Calculated properties

Calculations on thermal ALD of HfSi on Si-terminated HfSi(210) (axes b < c < a) from Hf(CH3O)(MeCp)2(CH3), then SiH4 (doses: 10 Pa for 2 s then 100 Pa for 10 s, with 5 s purges) with a mean-field microkinetic model on RPBE//rev-vdW-DF2 (worse than guessing on published processes) (remark: this model missed its lab check; the model has no sink for the precursor's carbon, so any that stays limits growth; no growth of HfSi; that may be false, as this functional puts deposition too far uphill) yield a net areal density of Hf atoms added per cycle at 100 °C of 0.00 atoms/nm², a net areal density of Si atoms added per cycle at 100 °C of 0.00 atoms/nm², a net areal density of Hf atoms added per cycle at 200 °C of 0.00 atoms/nm², a net areal density of Si atoms added per cycle at 200 °C of 0.00 atoms/nm², a net areal density of Hf atoms added per cycle at 300 °C of 0.00 atoms/nm² and a net areal density of Si atoms added per cycle at 300 °C of 0.00 atoms/nm².
Calculations on thermal ALD of HfN on Hf/N-terminated HfN(100) from HfCpCl3, then NH3 (doses: 10 Pa for 2 s then 100 Pa for 10 s, with 5 s purges) with a mean-field microkinetic model on r2SCAN+rVV10//rev-vdW-DF2 (worse than guessing on published processes) (remark: this model missed its lab check; the model lacks some of a nitride's states, so a lack of growth may be false; growth from the precursor alone may be false; the model has no sink for the precursor's carbon, so any that stays limits growth; saturation is unsure, as dense layers rebuild the surface; no growth of HfN, with solid C favoured; that may be false, as this functional puts deposition too far uphill) yield a net areal density of Hf atoms added per cycle at 300 °C of 0.00 atoms/nm², a net areal density of N atoms added per cycle at 300 °C of 0.00 atoms/nm², a net areal density of Hf atoms added per cycle at 400 °C of 0.00 atoms/nm² and a net areal density of N atoms added per cycle at 400 °C of 0.00 atoms/nm².